Calculations on the reaction BH3* → BH2* + H* on Ru(10-15) precovered with 2.4 Me-amd per nm² (1.69 nm² cell, Me-amd: N,N'-dimethylacetamidinate) with harmonic transition-state theory on optB88-vdW//rev-vdW-DF2 (remark: the same calculation in rev-vdW-DF2 missed its lab check on clean surfaces' barriers; any barrier to entering the layer is left out) yield a log10 of the reactive sticking coefficient at 300 °C, neglecting site blocking by the layer of 0.0.
With RPBE on r2SCAN geometries, we obtain for one impact of a neutral 5 eV H atom on initially clean buckled-dimer Si(100)-p(2×2) with 10.2 Cl atoms added per nm² (incident along the normal, aimed at a point 0.1 Å from the highest Si atom, on a line that passes 1.85 Å from Cl 1.0 Å above the top and 0.10 Å from Si at the top, slab at 0 K, at the moment of the greatest force on the projectile) (remark: not checked against measurements; one trajectory, not a mean) a potential energy with respect to the substrate at rest and the projectile at infinite separation of 4.92 eV.
Calculations on the gas-phase dissociative electron attachment e⁻ + GaMe2Ph → GaMePh⁻ + CH3 with CCSD(T)//ωB97X-D3(BJ) (remark: not checked against measurements) yield a thermodynamic energy threshold E_thr at 0 K of 1.97 eV.
Calculations on Ni(Me-amd)2 adsorbed on Al/Ni-terminated NiAl(110) precovered with 2.4 Me-amd per nm² (1.64 nm² cell, Me-amd: N,N'-dimethylacetamidinate) with rev-vdW-DF2 (remark: this method missed its lab check on clean surfaces; an adsorbed state may be short-lived; it binds differently on the clean surface) yield an adsorption energy penalty vs. the clean surface (positive = weaker binding) of 1.64 eV.
Calculations on N replacing O, plus added H, near the interface of an amorphous Al2O3 layer on amorphous InGa3Zn2O8 (2.5 Å into the amorphous InGa3Zn2O8 from interface 1) with r2SCAN (remark: one site in one model; includes a wider rearrangement of the stack; the passivant doesn't stay bonded at the defect; not checked against measurements) yield an energy gain on capture of a free H atom (positive if bound) without change of the charge state +1 of 3.71 eV.
With ωB97M-V/SMD//B3LYP-D4, we obtain for the second transition state in the aqueous cleavage of the B-O bond of B(OH)F-OSi(OH)3 (a cluster model of borosilicate glass) by OH⁻ with N(CH3)4⁺ (3 further explicit waters, etchant at 1 mol/L, its parts already together, associative path; at this point: B-O breaks) a Wiberg bond order (WBO) of the boron–oxygen bond to the leaving group of 0.19, an IAO atomic charge at the B centre of 0.98 e and a leaving-oxygen IAO charge of -1.03 e.
Calculations on the removal of one surface atom as Zr(g) on initially bare ZrN(100), after replacing 9.5 N per nm² by 2 O each (0.84 nm² cell) with RPBE//r2SCAN+rVV10 (remark: not checked against measurements; a rebuilt layer, which a real surface needn't reach; an upper bound; the slab may be too thin) yield a ΔE_removal at the most favorable site found, with any ligands drawn from the surface of 7.22 eV.
Calculations on an O atom (bonded to 1 In, 1 Ga and 2 Zn; to 1 In, 1 Ga and 1 Zn without the defect; 2.16 Å from the defect) at an O vacancy (charge +2; the missing O was bonded to 4 Zn; nearest metals Zn at 2.0 Å, Zn at 2.1 Å, Zn at 2.1 Å, Zn at 2.3 Å and Ga at 3.3 Å) in amorphous multicomponent oxide with In, Ga and Zn cations in a mole ratio of 5:1:6 with r2SCAN (remark: not checked against measurements; a learned potential made the glass; without the cell's charged background, about 0.2 eV higher per unit of positive charge; with the core hole its sign may differ) yield an initial-state O 1s core-level shift (CLS) from the mean O binding energy in the defect-free film of 0.10 eV and an O 1s BE shift (initial state only, same atom, defective minus pristine) of 0.23 eV.
With ωB97M-V//ωB97X-D3(BJ), we obtain for the gas-phase ligand-exchange reaction MoO2F2 + SiCl4 → MoO2ClF + SiCl3F (remark: not checked against measurements) a ΔH‡(298 K) relative to separated reactants on the singlet surface of 61.0 kJ mol⁻¹.
Calculations on Ca adatom on a free-standing 1T-HfSe2 monolayer with a nearest-neighbour Se divacancy across the layer, one vacancy in the top and one in the bottom face with rev-vdW-DF2 on r2SCAN+rVV10 geometries (remark: not checked against measurements; may not be converged; the empty opening is metastable; assumes that the spin changes freely) yield an activation energy for penetration of the sheet from the site where it lands of 1.26 eV.
Calculations on Ru substituting for In (RuIn) in InP (indium phosphide) (net spin 1 μB at charge 0 and 2 μB at charge -1) with DD-r2SCAN yield a (0/−1) charge transition level above the VBM of 1.31 eV and a (0/−1) charge transition level below the CBM of 0.17 eV.
Calculations on the first transition state in the aqueous oxidation of the Si-H bond of Si(OSiH3)2(SiH3)-H (a cluster model of silicon's native oxide) by H2O2 with F⁻ (3 further explicit waters, etchant at 1 mol/L, its parts already together, multistep oxidation; at this point: Si-O forms and H transfer) with ωB97M-V/SMD//B3LYP-D4 yield a Wiberg bond order (WBO) of the silicon–hydrogen bond to the leaving group of 0.86, an IAO atomic charge at the Si centre of 1.19 e, a leaving-hydrogen IAO charge of -0.19 e and a Wiberg index of the developing Si···O bond of 0.26.
Calculations on a shorted metal-ferroelectric-metal structure of Pca2_1 HfO2(001) with W(110) as top and bottom electrodes (8 cation planes thick, bcc W strained to fit the film, abrupt single-domain model, polarization counted from cubic fluorite, with 1/2 N added for each outermost cation at its top interface, polarized toward the top interface) with r2SCAN+rVV10 (remark: not checked against measurements) yield an internal electric field along the film normal (positive along the polarization) of 1.0 MV/cm.
With rev-vdW-DF2, we obtain for the reaction Si2H6* → 2 SiH3* on Ni/Si-terminated NiSi(111) precovered with 1.9 (Cp) per nm² (1.54 nm² cell) (remark: not checked against measurements) a reaction energy at infinite separation of the adsorbed species of -1.43 eV.
With r2SCAN, we obtain for an O atom (neighbours Zn at 2.05 Å (which has 5 O), In at 2.07 Å (5 O), In at 2.20 Å (5 O), In at 2.38 Å (6 O); 3.78 Å from the defect) at an O vacancy (charge 0; the missing O was bonded to 3 In and 1 Zn; nearest metals Zn at 1.8 Å, In at 1.8 Å, In at 2.5 Å, In at 2.7 Å and Zn at 3.8 Å) in amorphous In-Zn-O with In:Zn = 2:1 (remark: not checked against measurements; a learned potential made the glass; with the core hole its sign may differ) an initial-state O 1s core-level shift (CLS) from the mean O binding energy in the defect-free film of 0.24 eV and an O 1s BE shift (initial state only, same atom, defective minus pristine) of -0.48 eV.
With PBEsol on r2SCAN+rVV10 geometries, we obtain for anatase TiO2 with 1 Mg for Ti and 1 W for Ti in 16 formula units (lowest arrangement found, stress-free, space group Pmm2, the ideal anatase cell's axes a ≤ b) (remark: this method missed its lab check) an ε_∞ along a of 6.56, an electronic dielectric constant ε_∞ along b of 6.48 and a c-axis electronic dielectric constant of 5.93.